| Crystal | System | Theory | Remark | Result |
|---|---|---|---|---|
| amorphous In-Ga-Zn oxide (In:Ga:Zn = 3:1:1) | In atom (bonded to 4 O; to 5 O without the defect; 2.29 Å from the defect) at interstitial H (charge -1; as a hydroxyl; nearest metals In at 2.3 Å, Zn at 2.3 Å, Zn at 2.6 Å, In at 2.7 Å and In at 2.8 Å) | LAK on r²SCAN geometries | such values missed their lab check, which had only other elements; a learned potential made the glass; it may ionize in a larger cell; metals trap two of the electrons, and in HSE06 such forms are almost never as stable as charge +1 | ¹¹⁵In nuclear quadrupole coupling constant (C_Q) 387 MHz |
| amorphous In2O3 | In atom (bonded to 6 O; 3.90 Å from the defect) at interstitial H (charge -1; as H on metal; nearest metals In at 1.9 Å, In at 2.0 Å, In at 2.8 Å, In at 3.3 Å and In at 3.6 Å) | HSE06 on r²SCAN geometries | such values missed their lab check, which had only other elements; a learned potential made the glass; usually not the lowest form at this charge | ¹¹⁵In nuclear quadrupole coupling constant (C_Q) -200 MHz |
| a-In-Ga-O (cation ratio In:Ga = 2:1) | In atom (bonded to 6 O at 2.08 to 2.38 Å), melt-quench model no. 7, without defects | HSE06 on r²SCAN geometries | such values missed their lab check, which had only other elements; a learned potential made the glass | ¹¹⁵In nuclear quadrupole coupling constant (C_Q) 282 MHz |
| amorphous In-Ga oxide (In:Ga = 3:1) | In atom (with a share of the trapped electrons; neighbours O at 2.10, 2.25, 2.26 and 2.44 Å; nearest metal In at 3.04 Å; 1.68 Å from the defect) at an O vacancy (charge 0; the missing O was bonded to 4 In; nearest metals In at 1.7 Å, In at 2.3 Å, In at 2.6 Å, In at 2.7 Å and Ga at 2.9 Å) | DFT-r2SCAN | such values missed their lab check, which had only other elements; a learned potential made the glass; it may ionize in a larger cell; the sign means little, as η is near 1 | ¹¹⁵In nuclear quadrupole coupling constant (C_Q) 212 MHz; η_Q 0.91 |
| amorphous In-Ga-Zn oxide (In:Ga:Zn = 10:1:1) | In atom (bonded to 6 O at 2.10 to 2.36 Å), defect-free, quenched sample 6 | DFT-r2SCAN | such values missed their lab check, which had only other elements; a learned potential made the glass | ¹¹⁵In nuclear quadrupole coupling constant (C_Q) 170 MHz; η_Q 0.56 |
| amorphous In-Ga-Zn-O (In:Ga:Zn = 2:3:1) | In atom (bonded to 6 O; 3.24 Å from the defect) at interstitial H (charge -1; as H on metal; nearest metals Ga at 1.5 Å, Ga at 2.5 Å, Ga at 2.7 Å, In at 2.9 Å and In at 3.2 Å) | HSE06 on r²SCAN geometries | such values missed their lab check, which had only other elements; a learned potential made the glass; usually not the lowest form at this charge; the sign means little, as η is near 1 | ¹¹⁵In nuclear quadrupole coupling constant (C_Q) -121 MHz |
| a-In-Zn-O (cation ratio In:Zn = 2:1) | In atom (bonded to 5 O at 2.09 to 2.31 Å), melt-quench model no. 8, without defects | HSE06 on r²SCAN geometries | such values missed their lab check, which had only other elements; a learned potential made the glass | ¹¹⁵In nuclear quadrupole coupling constant (C_Q) 226 MHz |
| amorphous In-Ga oxide (In:Ga = 1:1) | In atom (bonded to 5 O; to 6 O without the defect; 3.81 Å from the defect) at an O vacancy holding two H (charge 0; as two H on metals; the missing O was bonded to 3 In and 1 Ga; nearest metals In at 1.9 Å, In at 2.1 Å, Ga at 2.4 Å, In at 2.5 Å and In at 3.9 Å) | HSE06 on r²SCAN geometries | such values missed their lab check, which had only other elements; a learned potential made the glass | ¹¹⁵In nuclear quadrupole coupling constant (C_Q) 393 MHz |
| amorphous In-Ga-Zn-O (In:Ga:Zn = 3:2:1) | In atom (bonded to 5 O at 2.11 to 2.21 Å), melt-quench model no. 4, without defects | HSE06 on r²SCAN geometries | such values missed their lab check, which had only other elements; a learned potential made the glass; the sign means little, as η is near 1 | ¹¹⁵In nuclear quadrupole coupling constant (C_Q) 128 MHz |
| a-In-Zn-O (cation ratio In:Zn = 5:1) | In atom (bonded to 4 O at 2.03 to 2.15 Å), melt-quench model no. 7, without defects | HSE06 on r²SCAN geometries | such values missed their lab check, which had only other elements; a learned potential made the glass | ¹¹⁵In nuclear quadrupole coupling constant (C_Q) -257 MHz |
| a-In-Zn-O (cation ratio In:Zn = 1:1) | In atom (bonded to 5 O; to 6 O without the defect; 2.79 Å from the defect) at an O vacancy holding one H (charge +1; as H on metal; the missing O was bonded to 3 In and 1 Zn; nearest metals Zn at 1.8 Å, In at 2.2 Å, In at 2.3 Å, In at 2.8 Å and In at 2.9 Å) | DFT-r2SCAN | such values missed their lab check, which had only other elements; a learned potential made the glass | ¹¹⁵In nuclear quadrupole coupling constant (C_Q) 173 MHz; η_Q 0.15 |
| a-In-Ga-O (cation ratio In:Ga = 1:5) | In atom (bonded to 5 O and 1 H; to 5 O without the defect; 1.99 Å from the defect) at an O vacancy holding two H (charge 0; as two H on metals; the missing O was bonded to 1 In and 2 Ga; nearest metals Ga at 2.0 Å, In at 2.0 Å, Ga at 2.4 Å, Ga at 3.0 Å and Ga at 3.2 Å) | LAK on r²SCAN geometries | such values missed their lab check, which had only other elements; a learned potential made the glass | ¹¹⁵In nuclear quadrupole coupling constant (C_Q) 181 MHz |
| a-In-Ga-O (cation ratio In:Ga = 1:2) | In atom (with a share of the trapped electrons; neighbours O at 2.13, 2.16, 2.16 and 2.17 Å; nearest metal In at 3.06 Å; 2.77 Å from the defect) at interstitial H (charge -1; as a hydroxyl; nearest metals Ga at 2.4 Å, In at 2.8 Å, Ga at 2.9 Å, Ga at 3.1 Å and Ga at 3.4 Å) | LAK on r²SCAN geometries | such values missed their lab check, which had only other elements; a learned potential made the glass; metals trap two of the electrons, and in HSE06 such forms are almost never as stable as charge +1; the sign means little, as η is near 1 | ¹¹⁵In nuclear quadrupole coupling constant (C_Q) 152 MHz; η_Q 0.88 |
| amorphous In-Ga-Zn-O (In:Ga:Zn = 2:1:3) | In atom (bonded to 6 O; 3.74 Å from the defect) at interstitial H (charge -1; as a hydroxyl; nearest metals Ga at 2.3 Å, In at 2.7 Å, Zn at 2.7 Å, In at 2.9 Å and In at 3.0 Å) | LAK on r²SCAN geometries | such values missed their lab check, which had only other elements; a learned potential made the glass; the structure isn't a minimum in HSE06; it may ionize in a larger cell; metals trap two of the electrons, and in HSE06 such forms are almost never as stable as charge +1 | ¹¹⁵In nuclear quadrupole coupling constant (C_Q) 212 MHz |
| amorphous In-Ga-Zn-O (In:Ga:Zn = 4:1:1) | In atom (bonded to 4 O; to 6 O without the defect; 2.99 Å from the defect) at interstitial H (charge -1; as a hydroxyl; nearest metals Zn at 2.5 Å, In at 2.5 Å, In at 2.7 Å, In at 2.8 Å and In at 3.0 Å) | DFT-r2SCAN | such values missed their lab check, which had only other elements; a learned potential made the glass; metals trap two of the electrons, and in HSE06 such forms are almost never as stable as charge +1; includes a lasting rearrangement of the glass | ¹¹⁵In nuclear quadrupole coupling constant (C_Q) -325 MHz; η_Q 0.65 |
| amorphous In-Ga-Zn-O (In:Ga:Zn = 2:1:2) | In atom (bonded to 6 O at 2.05 to 2.42 Å), melt-quench model no. 7, without defects | DFT-r2SCAN | such values missed their lab check, which had only other elements; a learned potential made the glass | ¹¹⁵In nuclear quadrupole coupling constant (C_Q) -162 MHz; η_Q 0.26 |
| amorphous In-Ga-Zn-O (In:Ga:Zn = 5:1:3) | In atom (bonded to 5 O; 2.75 Å from the defect) at interstitial H (charge +1; as a hydroxyl; nearest metals Zn at 2.3 Å, Zn at 2.4 Å, Zn at 2.6 Å, In at 2.8 Å and Zn at 3.0 Å) | DFT-r2SCAN | such values missed their lab check, which had only other elements; a learned potential made the glass | ¹¹⁵In nuclear quadrupole coupling constant (C_Q) 185 MHz; η_Q 0.76 |
| amorphous In-Zn oxide (In:Zn = 1:2) | In atom (bonded to 5 O; 3.73 Å from the defect) at an O vacancy (charge +2; the missing O was bonded to 2 In and 2 Zn; nearest metals Zn at 2.1 Å, Zn at 2.3 Å, In at 2.4 Å, In at 2.4 Å and Zn at 2.8 Å) | LAK on r²SCAN geometries | such values missed their lab check, which had only other elements; a learned potential made the glass; includes a lasting rearrangement of the glass | ¹¹⁵In nuclear quadrupole coupling constant (C_Q) -149 MHz |